r²SCAN+rVV10 gives the reaction Ti-O + CH3OH → Ti-OCH3 + H-O of one molecule with one Ti-O bond in amorphous TiO2 (at one 1.93 Å bond picked for a low product, with the attacked Ti bonded to 5 O, and the leaving O to 2 Ti at an angle of 155° to the bond, in the product) (remark: a learned potential made the glass; other bonds change too; the attacked bond doesn't fully break) a Ti–O distance for the scissile bond (attacked to departing atom) of 2.26 angstrom, a Ti···O separation of the attacked centre and the guest molecule's O of 1.99 angstrom, an O–H distance (O from the molecule, H the transferred atom) of 3.64 angstrom and an O(leaving)–H(transferred) distance of 0.98 angstrom.

r²SCAN + T-matrix and Boltzmann transport predicts that the Mgᵢ defect in zinc blende AlP (charge state +2, free-carrier scattering neglected, defect concentration 1 × 10²⁰ cm⁻³, T = 300 K, RTA) (remark: this method missed its lab check on dopants that give free carriers; the defect's scattering is probably a little low) has a phonon frequency at 50% cumulative lattice thermal conductivity of 2.4 THz and a phonon mean free path at 50% cumulative thermal conductivity of 400 nm.

DFT (r2SCAN) predicts that an O atom (bonded to 3 In and 1 Zn; 2.79 Å from the defect) at two interstitial H from a split H2 (charge 0; as one H on metal and a hydroxyl; the metals nearest to either H are Zn at 1.6 Å, Zn at 2.4 Å, In at 2.5 Å, Zn at 2.6 Å and In at 2.7 Å) in amorphous oxide of In and Zn in the atomic ratio 2:1 (remark: not checked against measurements; a learned potential made the glass; with the core hole its sign may differ) has an O 1s binding energy shift without final-state effects, relative to the O average in the defect-free film of -0.43 eV and a ΔE_B(O 1s, initial state) with respect to the same site in the defect-free cell of -0.04 eV.

hybrid DFT (HSE06) gives oxygen vacancy near the a-HfO₂/a-InGaZnO₄ interface (0.8 Å into the a-InGaZnO₄ from interface 1) (remark: one site in one model; one charge is only metastable; the glass itself may hold the carrier; a nearby site is lower; a lower state of another sort isn't counted; includes a wider rearrangement of the stack; a lower structure may be missing; this method missed its lab check) an E(+2/0) − E_V, with E_V of amorphous InGaZnO₄ of 3.52 eV.

DFT-PBEsol predicts that layered hexagonal (held flat) AlN with Mg on 16.7% of the cation sites and Hf on 16.7% of the cation sites (clamped to the wurtzite phase's (0001) plane at 0% biaxial strain, one quasi-random Al32Mg8Hf8N48 cell) (remark: not checked against measurements) has an a of 3.244 angstrom and a lattice parameter c of 4.500 angstrom.

r²SCAN+rVV10 gives the band of the Si-O stretch of OH bonded to Si (the lower in wavenumber of 2 such; 2 modes per cell) at the reacting site after the step O-H* + Si(nPr)(OMe)3 → O-Si(OMe)3* + C3H8 on amorphous SiO₂ with a surface OH density of 4.1 nm⁻² (cell area 1.5 nm²) (remark: one small patch, and a learned potential made the glass; the product may have lower forms) a bond length averaged over the stretching bonds of 1.624 angstrom, a Cartesian spring constant between the bonded atoms along the internuclear axis of 26.4 eV/Å² and a contribution of the assigned motion to the band of 61 %.

PBEsol ΔSCF on r²SCAN+rVV10 geometries gives an Al atom (bonded to O and 2 C, and to F of the surface) of intact adsorbed AlMe2(OiPr) on Si(100)-(2×1), with one F on each dimer atom (coverage 0.85 per nm²) (remark: its lab check passed, but had no case like this; its calibration, in a metal, may not carry over; at best metastable, as a reacted form is lower) an Al 2p3/2 core ionization energy (relative to the vacuum level of the surface with no adsorbate, calibrated using one experimental peak) of 80.13 eV.

HSE06-D3//r²SCAN+rVV10 predicts that CoCp(CO)2 adsorbed on GaN(0001), with OH on three in four of the top Ga atoms and H2O on the rest (coverage 0.95 per nm², intact) (remark: not checked against measurements; the slab has an unscreened polarization field; the surface is metastable, as it has a lower form) has an adsorption energy, defined as E(adsorbate/surface) − E(surface) − E(free adsorbate) of -0.62 eV.

DFT (r2SCAN) gives an O atom (bonded to 1 In and 3 Ga; 3.90 Å from the defect) at interstitial H (charge -1; as a hydroxyl; nearest metals Ga at 2.4 Å, Ga at 2.6 Å, In at 2.6 Å, Ga at 2.7 Å and In at 3.0 Å) in amorphous oxide of In and Ga in the atomic ratio 1:2 (remark: not checked against measurements; a learned potential made the glass; metals trap two of the electrons, and in HSE06 such forms are almost never as stable as charge +1; without the cell's charged background, about 0.2 eV higher per unit of positive charge; with the core hole its sign may differ) an O 1s binding energy shift without final-state effects, relative to the O average in the defect-free film of 1.17 eV and a ΔE_B(O 1s, initial state) with respect to the same site in the defect-free cell of 0.12 eV.

r²SCAN+rVV10 gives a bilayer of ZrSSe (S-Zr-Se from the bottom) in AbC BcA stacking (sites labeled bottom to top, uppercase for anions and lowercase for cations) a distance from the top atomic plane of the lower layer to the bottom atomic plane of the upper layer of 3.191 angstrom, a rigid-layer shear mode frequency of 11.5 cm⁻¹ and an ω_LBM (rigid layers) of 32.7 cm⁻¹.

DFT (r2SCAN) gives the Auᵢ defect in aluminum nitride AlN (in the q = +1 charge state) (remark: rough, as an atom is too loosely held to be harmonic) an on-site IFC of Au (softest axis) of 2.1 eV/Å², a middle eigenvalue of the on-site force-constant matrix of Au of 16.3 eV/Å² and an on-site IFC of Au (stiffest axis) of 47.8 eV/Å².

B3LYP-D4/C-PCM with no outer waters predicts that the neutral complex [Ce(C₁₀H₁₃N₂O₈)(H₂O)₂] in water (distorted dodecahedral, doublet, ligand bound by 2 amine N and 4 carboxyl O, protonated at carboxyl O; ligand, in any protonation state: ethylenediaminetetraacetate) has a shortest Ce–O(carboxyl) bond length of 2.411 angstrom, a length of the longest cerium–carboxyl oxygen bond of 2.630 angstrom, a shortest bond length from Ce to the ligand's amine N of 2.732 angstrom, a longest Ce–N_am bond length of 2.790 angstrom and a Ce–O(water) bond distance of 2.629 angstrom.

DFT (r2SCAN) gives interstitial Ir in amorphous MgAl₂O₄ (q = 0, cell-to-cell mean) (remark: not checked against measurements; a learned potential made the glass; a lower path may be missing) a migration energy barrier to a distance of 10 Å, referenced to the lowest site of 2.55 eV.

r²SCAN molecular dynamics gives one impact of a neutral 25 eV Ar atom on rearranged form of amorphous Al2O3 with F (incident along the normal, on a line that passes 1.32 Å from F 0.7 Å above the top and 1.45 Å from Al 0.5 Å below the top, slab at 0 K, at the moment of the greatest force on the projectile) (remark: one trajectory, not a mean; a learned potential made the glass) a force on the incident particle of 17.6 eV/Å, a nearest-neighbour projectile–O separation d_NN of 1.81 angstrom, a depth of the projectile relative to the highest host atom (positive below, negative above) of -0.26 angstrom and a projectile kinetic energy E_k of 9.52 eV.

DD-PBE0 on HSE06 geometries predicts that the (F_O + Y_Hf) complex in ordered Hf₀.₅Zr₀.₅O₂ (space group Pc, #7) (polar orthorhombic phase, Hf and Zr in alternate (001) planes, charge +1, spin 1/2, on the O site with 2 Hf and 1 Zr at a mean 2.11 Å, about C1 symmetry, nucleus: O with 2 Zr at 2.12 to 2.17 Å, 1 O at 2.35 Å and 1 Y at 2.35 Å, with the most spin) (remark: a lower, rearranged state exists) has an isotropic hyperfine interaction with the oxygen-17 nucleus of -47.1 MHz, a ¹⁷O anisotropic HFCC A_aniso (A∥ = A_iso + 2A_aniso) of -94.3 MHz, an e²qQ/h for ¹⁷O of -10.2 MHz and a net spin within the atom's Voronoi cell of 0.607 electrons.

r²SCAN ΔSCF gives a W atom (bonded to 2 O at 2.18 to 2.26 Å and 10 W at 2.65 to 3.21 Å; 3.6 Å from the defect's centre; in the electrode's outer plane) at F on O's site (1.8 Å into the amorphous Al2O3 from the electrode's outer plane) in a stack of amorphous Al₂O₃ sandwiched between W(110) electrodes with 6.2 additional O atoms/nm² (remark: atoms' shifts narrowly missed their lab check; one small model of the interface; the stack has a lower, rebuilt form; includes a wider rearrangement of the stack; atoms move off their sites) a Fermi-level-referenced W 4f7/2 binding energy (calibrated with one measured line) of 31.22 eV and a W 4f core-level shift relative to the mean binding energy inside the defect-free electrode of 0.10 eV.

PBE0-D3(BJ) on r²SCAN+rVV10 geometries predicts that the reaction S-S + NH3 → S-NH2 + H-S of one molecule with one S-S bond in GeS₂ in non-crystalline form (at one 2.05 Å bond picked for a low transition state and for a low product, with the attacked S bonded to 1 S and 1 Ge, and the leaving S to 1 S and 1 Ge at an angle of 104° to the bond) (remark: not checked against measurements; a learned potential made the glass; other bonds change too) has an energy of the molecular precursor state relative to the gas-phase molecule plus the empty glass of -1.64 eV.

hybrid DFT (HSE06) gives S on Si's site with added H near the interface of pseudomorphic Si0.75Ge0.25 on Si(001) (3.4 Å from interface 1 on the Si side) (remark: one site in one model) a total spin magnetic moment (q = 0) of 1 μB and a maximum Hirshfeld spin moment on a single atom (Si), charge state 0 of 0.11 μB.

rev-vdW-DF2 predicts that the reaction Ru(C6H6)(tmm)* + O* → Ru(CH2C(CH)CH2)(C6H6)* + OH* on Ru(0001) precovered with 10.1 O per nm² (1.59 nm² cell, tmm: trimethylenemethane) (remark: this method missed its lab check on clean surfaces' barriers) has an activation barrier from reactants adsorbed at infinite separation of 1.05 eV.

ωB97M-V/SMD//B3LYP-D4 gives HF attack on a Cd(OH)(H₂O)₂-TeH cluster representing CdTe with Cd–Te bond rupture in aqueous medium (microsolvated by 3 extra waters, 1 mol/L etchant, metal binds the entering ligand first) (remark: this method missed its lab check; a structure keeps a stray imaginary mode; includes the metal's uptake of water; the metal may hold too few waters) a ΔG of the reactant complex vs. separated reactants (25 °C) of -42.3 kJ/mol, an activation free energy from the separated reactants to the first transition state (Cd–F bond formation) at 25 °C of -28.0 kJ/mol, a Gibbs free energy of the intermediate (bond intact, new non-water ligand on the metal) relative to the separated reactants at 25 °C of -44.3 kJ/mol, a G(TS2) − G(separated reactants), Cd–O forming, Cd–Te breaking, 25 °C of 21.3 kJ/mol and a relative free energy of the product complex (PC) at 25 °C, with the sum of the isolated reactants set to zero of 6.6 kJ/mol.

r²SCAN+rVV10 gives a free-standing wurtzite (P6_3mc) ZnO(101̄0) slab with 6 cation layers (2×1 cell, bare, 1 Be_Zn per 34 Å² cell, dopants in the middle layers) (remark: not checked against measurements) a mean Δ bond vector, doped vs undoped, cation layer 1 from the surface, symmetrized over both faces of 0.04 angstrom, a mean Δ bond vector, doped vs undoped, cation layer 2 from the surface, symmetrized over both faces of 0.06 angstrom and a mean Δ bond vector, doped vs undoped, cation layer 3 from the surface, symmetrized over both faces of 0.13 angstrom.

RPBE//r²SCAN+rVV10 gives the etch reaction NiF2(s) + 2 H2(g) → NiH2(g) + 2 HF(g) of NiF₂ (bulk) (space group P42/mnm) (remark: only r2SCAN+rVV10 has a lab check's verdict; another spin state is close in energy) an energy of the overall reaction per atom removed of 3.28 eV.

HSE06 on r²SCAN geometries gives an O atom (bonded to 3 Ga at 1.83 to 1.91 Å) (the highest in coupling of 5 such) in am-Ga₂O₃ (defect-free, melt-quenched sample 5) (remark: such values missed their lab check; a learned potential made the glass) a C_Q(¹⁷O) of 6.55 MHz.

a mean-field microkinetic model on optB88-vdW//rev-vdW-DF2 (worse than guessing on published processes) gives thermal ALD of NiAl on Al-terminated NiAl(100) from Ni(iPr-dad)2, then Al(CH3)3 (doses: 10 Pa for 2 s then 100 Pa for 10 s, with 5 s purges, iPr-dad: 1,4-diisopropyl-1,4-diazabutadiene) (remark: this model missed its lab check; the model has no sink for the precursor's carbon, so any that stays limits growth; no growth of NiAl, with solid C favoured; that may be false, as this functional puts deposition too far uphill; not yet steady) a net Al atom uptake per ALD cycle at 300 °C of 0.029 atoms/nm² and a net Ni atom uptake per ALD cycle at 300 °C of 0.00 atoms/nm².

DFT (r2SCAN) gives the metal atom (of those within 4 Å) whose 1s level changes most at an O vacancy (charge +2) in amorphous oxide of Ga and Zn in the atomic ratio 1:2 (remark: such values missed their lab check; a learned potential made the glass; most sites include a lasting rearrangement of the glass) a ⁶⁷Zn nuclear quadrupole coupling constant C_Q (mean absolute value, 25 sites with Zn in that position) of 40.2 MHz, a lower end of the range of ⁶⁷Zn C_Q magnitudes across 25 sites occupied by zinc of 8.2 MHz, a ⁶⁷Zn C_Q magnitude (max of 25 Zn sites) of 58.4 MHz, a ⁶⁷Zn C_Q magnitude std. dev. (1σ, 25 Zn sites) of 15.1 MHz, a ⁶⁷Zn quadrupole coupling constant magnitude C_Q averaged over the 14 sites where the ⁶⁷Zn bonds to 3 O of 50.8 MHz and a ⁶⁷Zn quadrupole coupling constant magnitude C_Q averaged over the 11 sites where the ⁶⁷Zn bonds to 4 O of 26.6 MHz.

RPBE//r²SCAN+rVV10 predicts that the reaction H(surface) + 1/2 Br2(g) → Br(surface) + 1/2 H2(g) on H-capped 4H-SiC(0001̄) with 6.1 H per nm² swapped for Br (one H on every top C before exchange) (0.98 nm² surface cell) (remark: r2SCAN+rVV10 missed its lab check on metals; on the hexagonally stacked one of this polytype's two terraces) has a mean differential reaction energy over the range from zero to this coverage of 0.72 eV.

LAK on r²SCAN geometries predicts that an In atom (bonded to 6 O; 2.65 Å from the defect) at interstitial H (charge +1; as a hydroxyl; nearest metals Zn at 2.5 Å, In at 2.6 Å, In at 2.6 Å, In at 2.7 Å and In at 3.1 Å) in amorphous oxide of In and Zn in the atomic ratio 1:1 (remark: such values missed their lab check, which had only other elements; a learned potential made the glass; includes a lasting rearrangement of the glass) has a ¹¹⁵In C_Q of -161 MHz.

hybrid DFT (HSE06) gives O interstitial near the amorphous SiO₂/amorphous InGaZnO₄ interface (1.8 Å deep in the amorphous SiO₂ measured from interface #1, number of Si bonds 2 for charge +2 e and 2 for charge -2 e) (remark: one site in one model) a total spin magnetic moment (q = -2) of 0.00 μB, a closest-neighbor bond length of the O atom, to Si, charge state -2 of 1.589 angstrom and an IAO partial charge on O (charge state -2) of -0.93 e.

rev-vdW-DF2 predicts that OH on C₆H₆-precovered Mo(110) (1.7 C₆H₆/nm²) (surface cell area 1.75 nm²) (remark: this method missed its lab check on clean surfaces; the clean surface's cell may differ in width) has a change in adsorbate binding energy from the clean surface (positive = weakened, negative = strengthened) of 0.12 eV.

r²SCAN ΔSCF on r²SCAN+rVV10 geometries predicts that a C atom (in C2H6GaO; bonded to 2 H, C and Ga) of the adsorbed product of the step O-GaEt2* + H2O → O-GaEt(OH)* + C2H6 (earlier: GaEt3 binds at O-H and loses Et as C2H6) on hydroxylated (111) surface of bixbyite-type In₂O₃ with a bridging OH coverage of 3.4 nm⁻² (adsorbed at a surface density of 0.56 × 10¹⁴ per cm²) (remark: its lab check passed, but had no case like this; the product may have lower forms) has a C 1s core ionization energy (relative to the vacuum level of the surface with no adsorbate, calibrated using one experimental peak) of 288.42 eV.

DFT (r2SCAN) predicts that an O atom (bonded to 4 Zn; 3.09 Å from the defect) at an O vacancy holding one H (charge +1; as H on metal; the missing O was bonded to 1 In and 3 Zn; nearest metals Zn at 2.0 Å, Zn at 2.2 Å, In at 2.6 Å, Zn at 2.7 Å and Zn at 3.2 Å) in amorphous oxide of In and Zn in the atomic ratio 1:5 (remark: not checked against measurements; a learned potential made the glass; without the cell's charged background, about 0.2 eV higher per unit of positive charge; with the core hole its sign may differ) has an O 1s binding energy shift without final-state effects, relative to the O average in the defect-free film of -0.35 eV and a ΔE_B(O 1s, initial state) with respect to the same site in the defect-free cell of 0.04 eV.

ωB97X-D3(BJ) predicts that the reactant complex of the gas-phase abstraction SiH(N(CH3)2)3 + Cl → Si(N(CH3)2)3 + HCl (spin multiplicity 2) has a net spin population on the first reactant fragment of 0.49.